When an adlayer of atomic I on Si-terminated hexagonal MoSi2(10-11) (1.07 nm² cell) is calculated with r2SCAN+rVV10//rev-vdW-DF2 (remark: not checked against measurements; the surface itself rearranges), the mean reaction energy per adsorbate for forming the adlayer from I2(g), at 7.5 nm⁻² is -1.22 eV and the mean reaction energy per adsorbate for forming the adlayer from I2(g), at 8.4 nm⁻² is -1.12 eV.
We ran r2SCAN+rVV10//rev-vdW-DF2 on (CH3)3CN overlayer on Mo(321) (1.67 nm² cell) (remark: not checked against measurements; a forced packing, past saturation) and found that its mean formation energy per adsorbate at 4.8 per nm², referenced to CH4(g), NH3(g) and H2(g) is 1.95 eV and its mean formation energy per adsorbate at 5.4 per nm², referenced to CH4(g), NH3(g) and H2(g) is 2.45 eV.
We ran optB88-vdW//rev-vdW-DF2 on a layer of adsorbed C5H5 on a Ru(0001) slab (1.59 nm² cell) (remark: not checked against measurements) and found that its average formation energy per adsorbate at a coverage of 0.6 nm⁻², relative to gas-phase CH4 and H2 is 3.67 eV, its average formation energy per adsorbate at a coverage of 1.3 nm⁻², relative to gas-phase CH4 and H2 is 3.70 eV, its average formation energy per adsorbate at a coverage of 1.9 nm⁻², relative to gas-phase CH4 and H2 is 3.77 eV, its average formation energy per adsorbate at a coverage of 2.5 nm⁻², relative to gas-phase CH4 and H2 is 3.85 eV, its average formation energy per adsorbate at a coverage of 3.1 nm⁻², relative to gas-phase CH4 and H2 is 4.15 eV and its average formation energy per adsorbate at a coverage of 4.4 nm⁻², relative to gas-phase CH4 and H2 is 4.79 eV.
We ran rev-vdW-DF2 on an atomic I adlayer on Si-terminated C49-TiSi2(021) (a < c < b) (1.36 nm² cell) (remark: not checked against measurements) and found that its mean reaction energy per adsorbate for forming the adlayer from I2(g), at 6.6 nm⁻² is -1.43 eV and its mean reaction energy per adsorbate for forming the adlayer from I2(g), at 7.4 nm⁻² is -1.35 eV.